clean AlAs(110), reaction N (adatom) + As (top layer) → N (top layer) + As (adatom) (incorporation of an adatom), 1.36 nm² cell by rev-vdW-DF2//r2SCAN+rVV10 (remark: not checked against measurements; includes a rearrangement of the surface) -> incorporation energy (negative if favorable) -1.37 eV